Calculated properties

[LAK ΔSCF on r2SCAN geometries] amorphous In-Ga-Zn oxide (In:Ga:Zn = 3:2:1), O atom (neighbours Ga at 1.91 Å (which has 4 O), In at 2.05 Å (5 O), In at 2.14 Å (5 O); 2.52 Å from the defect) at an O vacancy holding one H (charge -1; as H on metal; the missing O was bonded to 2 In, 1 Ga and 1 Zn; nearest metals Ga at 1.9 Å, Zn at 2.1 Å, In at 2.2 Å, In at 2.4 Å and In at 3.6 Å) (remark: not checked against measurements; a learned potential made the glass; it may ionize in a larger cell; metals trap two of the electrons, and in HSE06 such forms are almost never as stable as charge +1; without the cell's charged background, about 0.2 eV higher per unit of positive charge): XPS chemical shift ΔE_b of the O 1s level relative to its mean in the defect-free film = -0.78 eV